DFT results

crystal, symmetry, system, theory, remark, result
zinc-blende GaAs, No. 216, native Ga interstitial, r²SCAN with HSE06 band edges, further charges may be stable, E(0/+) - E_VBM 1.35 eV
Zn3BeO4, Pmn21, "Zn vacancy, site 2a at 0 0.15 0", HSE, -, E(0/2+) - E_VBM 0.66 eV; E_CBM - E(0/2+) 2.82 eV
thortveitite-type Mg2P2O7, -, "C substitutional on O, site 2c at 0 0 0.5", r²SCAN with HSE06 band edges, -, E(+/2+) - E_VBM 1.27 eV
Sr4SbAsO, No. 107, C substitutional on As, r²SCAN+rVV10 with HSE06 band edges, -, E(+/2+) - E_VBM 0.05 eV
CdCu2SiTe2Se2, No. 42, In substitutional on Cd, DD-RSH-CAM, -, E(0/+) - E_VBM 1.17 eV; E_CBM - E(0/+) 0.28 eV; E(−/0) - E_VBM 1.21 eV; E_CBM - E(−/0) 0.24 eV
SnBiSbO6, No. 163, Al substitutional on Sn, r²SCAN with HSE06 band edges, further charges may be stable, E(−/0) - E_VBM 0.19 eV
Cu2AlBS4, I-4, "Gd on Cu's site, site 2c at 0 0.5 0.25", r²SCAN with HSE06 band edges, 4f levels left out, E(+/2+) - E_VBM 1.54 eV; E_CBM - E(+/2+) 1.46 eV; E_CBM - E(0/+) 0.61 eV; E_CBM - E(−/0) 0.26 eV
AlGaBaTe4, No. 125, Te antisite on the Al site, HSE, -, E(0/+) - E_VBM 1.00 eV; E_CBM - E(0/+) 0.66 eV; E(−/0) - E_VBM 1.30 eV; E_CBM - E(−/0) 0.37 eV
Ba2CaTeO6, Fm-3m, Te vacancy, HSE, -, E(6−/4−) - E_VBM 3.45 eV; E_CBM - E(6−/4−) 1.77 eV
Al4Sc2Sr6O15, No. 5, Fe substitutional on Sc, r²SCAN with HSE06 band edges, -, E(+/2+) - E_VBM 0.57 eV
double perovskite WMgSr2O6, No. 87, W vacancy defect, HSE, -, E(2+/3+) - E_VBM 1.21 eV
ZnLaSbO, No. 129, Zr substitutional on La, DD-RSH-CAM, -, E(0/+) - E_VBM 0.68 eV; E_CBM - E(0/+) 0.11 eV
rhombohedral AlLaO3, -, Mg substitutional on Al next to a Mg substitutional on Al, PBE0, the host may rearrange around Mg_Al–Mg_Al(+1); the host may rearrange around Mg_Al–Mg_Al(0); a level of Mg_Al–Mg_Al may be missing, E(0/+) - E_VBM 0.65 eV
CdCu2SiSe2S2, No. 5, P substitutional on Si, HSE, -, E(0/+) - E_VBM 1.51 eV; E_CBM - E(0/+) 0.35 eV; E(−/0) - E_VBM 1.58 eV; E_CBM - E(−/0) 0.28 eV
Cu2S, No. 96, Cr substitutional on Cu, DD-RSH-CAM, -, E(0/+) - E_VBM 1.00 eV; E_CBM - E(0/+) 0.77 eV
AlScO3 perovskite, -, native Sc interstitial, HSE, further charges may be stable, E(2+/3+) - E_VBM 4.70 eV; E_CBM - E(2+/3+) 1.87 eV; E(+/2+) - E_VBM 5.39 eV; E_CBM - E(+/2+) 1.18 eV
CdMgO2, No. 160, "O vacancy defect, site 3a at 0 0 0.89", r²SCAN with HSE06 band edges, further charges may be stable, E(+/2+) - E_VBM 0.85 eV
SrZr4(AsO4)6, R-3, "Nb on Zr's site, site 6c at 0 0 0.36", r²SCAN with HSE06 band edges, -, E(−/+) - E_VBM 4.00 eV; E_CBM - E(−/+) 2.41 eV; E(3−/−) - E_VBM 4.80 eV; E_CBM - E(3−/−) 1.60 eV
TlDySe2, R-3m, Se vacancy, DD-RSH-CAM, further charges may be stable; 4f levels left out, E(+/2+) - E_VBM 0.75 eV; E_CBM - E(+/2+) 1.08 eV; E(0/+) - E_VBM 0.97 eV; E_CBM - E(0/+) 0.87 eV
CdZn7Se8, F-43m, In on Cd's site, HSE, further charges may be stable, E(0/+) - E_VBM 2.19 eV
alpha-Al2O3, -, Cl substitutional on O next to a Hf substitutional on Al, r²SCAN, the host may rearrange around Cl_O–Hf_Al(-2); the host may rearrange around Cl_O–Hf_Al(-3); some electrons of Cl_O–Hf_Al(-3) may be the host's own; a lower state of Cl_O–Hf_Al(-3) may be missing, E(3−/2−) - E_VBM 7.21 eV
Li3SbO4, No. 13, W substitutional on Sb, r²SCAN with HSE06 band edges, -, E(0/+) - E_VBM 4.07 eV; E_CBM - E(0/+) 1.08 eV; E_CBM - E(−/0) 0.63 eV
Sc2Se3O9, No. 176, "C substitutional on O, site 12i at 0.17 0.75 0.58", r²SCAN with HSE06 band edges, further charges may be stable, E(2+/4+) - E_VBM 1.33 eV; E_CBM - E(2+/4+) 4.38 eV
amorphous silicon-oxygen (33.3 at.% Si and 66.7 at.% O), -, "Cu substitutional on Si, mean over sites", HSE, this method failed its lab check; a learned potential made the glass; HSE06 spreads holes too much in silica, E(2−/−) - E_VBM 4.74 eV; E_CBM - E(2−/−) 2.76 eV